First-principles data

Ti2VCu3 (P3m1); r2SCAN+SOC; electronic density of states near the Fermi level (within about 0.2 eV): 0.818 states/eV per atom
Zr$_4$C$_3$N (R$\bar{3}$m), +0.8% isotropic strain within the (10$\bar{1}$0) plane; PBE; electronic density of states near the Fermi level (within about 0.2 eV): 0.170 states/eV per atom; strain energy: 2.466 meV atom⁻¹; average in-plane stress (tensile positive): 3.925 GPa
AlGaCo$_2$ (P4/mmm), +2% isotropic strain within the (110) plane; PBE+SOC; electronic density of states near the Fermi level (within about 0.2 eV): 0.563 states/eV per atom; average band velocity magnitude at E$_F$: 2.483 10⁵ m/s
WO$_2$Cl (P4/mmm), +1.6% biaxial strain parallel to (001), zero out-of-plane strain; r²SCAN; electronic density of states near the Fermi level (within about 0.2 eV): 0.325 states/eV per atom; average band velocity magnitude at E$_F$: 6.434 10⁵ m/s
WGeSi (Cmcm), -1.6% [100] uniaxial strain; SCAN; electronic density of states near the Fermi level (within about 0.2 eV): 0.094 states/eV per atom; strain energy: 5.119 meV atom⁻¹; uniaxial tensile stress (negative in compression): -7.288 GPa
Fe$_2$SeTe (P$\bar{6}$m2), ε = +3% along [1$\bar{1}$00], all other strain components zero; PBEsol; electronic density of states near the Fermi level (within about 0.2 eV): 1.029 states/eV per atom; degree of spin polarisation around E$_F$: -35.09 %; largest on-site spin moment: 1.841 μ_B; strain energy: 6.338 meV atom⁻¹; uniaxial tensile stress (negative in compression): 4.007 GPa
In$_2$LiGe$_2$ (I4$_1$/amd); PBE (remark: doubtful); electronic density of states near the Fermi level (within about 0.2 eV): 0.322 states/eV per atom
HfZrVN3 (P3m1), -2.4% biaxial strain in the (0001) plane, other dimensions held; PBEsol (remark: doubtful); electronic density of states near the Fermi level (within about 0.2 eV): 0.451 states/eV per atom; strain energy: 25.97 meV atom⁻¹; average in-plane stress (tensile positive): -17.18 GPa
Al$_2$Ba$_3$Si$_2$ (Immm), -0.5% isotropic strain within the (001) plane; LDA; electronic density of states near the Fermi level (within about 0.2 eV): 0.492 states/eV per atom
TaScMg$_2$ (Pmm2), +0.8% isotropic strain within the (001) plane; LDA; electronic density of states near the Fermi level (within about 0.2 eV): 0.871 states/eV per atom; strain energy: 0.630 meV atom⁻¹; average in-plane stress (tensile positive): 0.866 GPa
Tl$_2$SbBi (P4/mmm); r²SCAN; electronic density of states near the Fermi level (within about 0.2 eV): 0.471 states/eV per atom; average band velocity magnitude at E$_F$: 6.743 10⁵ m/s
BiCrO$_3$ (bismuth chromite) (P4mm), P = 6 GPa; LDA (remark: doubtful); electronic density of states near the Fermi level (within about 0.2 eV): 0.101 states/eV per atom; degree of spin polarisation around E$_F$: 79.61 %
ZnNiMg (Imma); PBE; electronic density of states near the Fermi level (within about 0.2 eV): 0.437 states/eV per atom
Zr$_3$HfN$_4$ (Cmmm); r²SCAN; electronic density of states near the Fermi level (within about 0.2 eV): 0.332 states/eV per atom
SnZnMn$_6$C$_2$ (P4/mmm), +2.4% [100] uniaxial strain; PBEsol; electronic density of states near the Fermi level (within about 0.2 eV): 0.840 states/eV per atom; degree of spin polarisation around E$_F$: -36.30 %; largest on-site spin moment: 1.670 μ_B; strain energy: 7.354 meV atom⁻¹; uniaxial tensile stress (negative in compression): 8.332 GPa
CuFeRe$_2$ (Pmm2); PBEsol; electronic density of states near the Fermi level (within about 0.2 eV): 0.771 states/eV per atom; average band velocity magnitude at E$_F$: 3.613 10⁵ m/s; degree of spin polarisation around E$_F$: -5.02 %; largest on-site spin moment: 1.624 μ_B
MoW (R$\bar{3}$m), in the NbMo lattice; PBE; electronic density of states near the Fermi level (within about 0.2 eV): 0.749 states/eV per atom; average band velocity magnitude at E$_F$: 6.990 10⁵ m/s
FeCo2Ni (C2/m), -1.5% uniaxial strain along [010]; LDA; electronic density of states near the Fermi level (within about 0.2 eV): 1.114 states/eV per atom; average band velocity magnitude at E$_F$: 2.579 10⁵ m/s; degree of spin polarisation around E$_F$: -67.40 %; largest on-site spin moment: 2.591 μ_B
B2 CdAg; LDA; electronic density of states near the Fermi level (within about 0.2 eV): 0.241 states/eV per atom
TaP (tantalum phosphide) (P$\bar{6}$m2); PBEsol; electronic density of states near the Fermi level (within about 0.2 eV): 0.153 states/eV per atom
CuNi$_5$Sb$_2$ (Amm2); PBE; electronic density of states near the Fermi level (within about 0.2 eV): 0.810 states/eV per atom
Ti$_4$Si$_3$Ge (P2/m); WC; electronic density of states near the Fermi level (within about 0.2 eV): 0.537 states/eV per atom
CuPt-ordered Ga$_2$AsSb; PBE (remark: doubtful); electronic density of states near the Fermi level (within about 0.2 eV): 0.036 states/eV per atom
LiPtGe$_2$ (Pnnm); PBEsol; electronic density of states near the Fermi level (within about 0.2 eV): 0.326 states/eV per atom